DFT results

Li at an interstitial site adjacent to N at the O position in baddeleyite-type HfO2 (charge +1, spin 1/2, on the O site with 3 Hf at a mean 2.08 Å, about C1 symmetry, nucleus: Hf with 6 O at 2.05 to 2.24 Å and 1 N at 2.14 Å, 2.14 Å from the atom with the most spin) was studied in PBEsol on HSE06 geometries (remark: this charge is never the stable one), where its atomic spin population (Voronoi partitioning) equals 0.005 electrons.

Sr at the Zr position adjacent to C at the O position in m-ZrO2 (O site (3 × Zr, 2.05–2.16 Å), q = +2) was studied in DFT (r2SCAN), where its Bader charge of one O atom 3.1 Å from the defect center equals -1.35 e, its Bader charge of one O atom 3.2 Å from the defect center equals -1.31 e, its net Bader charge of one oxygen atom located 3.4 Å from the center of the defect, for the lower-valued of 2 kinds of site there equals -1.37 e, its O QTAIM charge (single atom, 3.4 Å from the defect centre, higher-valued of 2 site types there) equals -1.28 e, its Bader charge of one Zr atom 3.4 Å from the defect center equals 2.62 e and its q_Bader(Zr) averaged over 2 atoms 3.9 Å from the defect center equals 2.62 e.

Within DD-RSH-CAM, Li at the Ba position in rhombohedral BaTiO3 (R3m, #160) (remark: a further charge may be stable; this method missed its lab check) is found to have a max. stable charge state q of 3 e and a lower limit of the stable charge states of -1 e.

An O atom (bonded to 2 In and 2 Ga; 3.01 Å from the defect) at an O vacancy holding two H (charge +2; as one H on metal and a hydroxyl; the missing O was bonded to 2 In and 1 Ga; nearest metals Ga at 1.7 Å, In at 2.3 Å, In at 2.9 Å, In at 3.3 Å and Zn at 3.4 Å) in amorphous In-Ga-Zn oxide (In:Ga:Zn = 3:1:1) was studied in DFT (r2SCAN) (remark: not checked against measurements; a learned potential made the glass; includes a lasting rearrangement of the glass; without the cell's charged background, about 0.2 eV higher per unit of positive charge; with the core hole its sign may differ), where its initial-state chemical shift of the O 1s binding energy from its mean in the defect-free film equals 0.76 eV and its initial-state ΔBE(O 1s) vs. the same atom without the defect equals 0.16 eV.

Within rev-vdW-DF2, the band of the bend of OH bonded to three La (mixed with the bend of OH bonded to two La; the 2nd highest in wavenumber of 3 such; 2 modes per cell) at the reacting site before the step O-H* + MoO2Cl2 → O-MoO2Cl* + HCl on hydroxyl-covered (0001) facet of hexagonal-phase La2O3 (10.0 OH/nm²) (in-plane cell area of 1.2 nm²) (remark: such values missed their lab check in r2SCAN+rVV10; one of several forms of this termination) is found to have an intensity-weighted average harmonic wavenumber of 643 cm⁻¹.

Within rev-vdW-DF2, the reaction Ti(N(CH3)2)2Cl2* → Ti(CH3NCH2)(N(CH3)2)Cl2* + H* on Al-terminated Al3Ti(110) precovered with 17.1 H per nm² (in-plane cell area 1.4 nm²) (remark: this method missed its lab check on clean surfaces' barriers; the layer rearranges into a higher form than its reference, and a lower one may exist; the barrier may be far too high, as the path may not begin at the reactant's lowest pose; the search may have missed a lower arrangement of the layer; the barrier may be too low, as DFT didn't follow the whole path) is found to have a forward activation barrier from the adsorbed reactant of 1.26 eV.

A missing Hf atom adjacent to W at the Hf position in ordered Hf0.5Zr0.5O2 (Pc, #7) (polar orthorhombic phase, Hf and Zr in alternate (001) planes, charge -3, spin 1/2, about C1 symmetry, nucleus: Zr with 7 O at 2.03 to 2.26 Å, 3.42 Å from the atom with the most spin) was studied in r2SCAN on HSE06 geometries (remark: hardly checked against measurements for such a metal; the isotropic part is numerically unsure by about 3 MHz; the isotropic part lacks core polarization; in a test radical the isotropic part was over 25% off the all-electron value), where its isotropic hyperfine parameter a for zirconium-91 equals -5.77 MHz.

Within rev-vdW-DF2, the band of the symmetric Ga-C stretch of CH3 bonded to Ga (one mode per cell) at the reacting site after the step GaMe3 → GaMe2* + Me* on bare Ir(111) (1.0 nm² cell) (remark: the product may have lower forms) is found to have an average bond length for the stretching mode of 2.005 Å.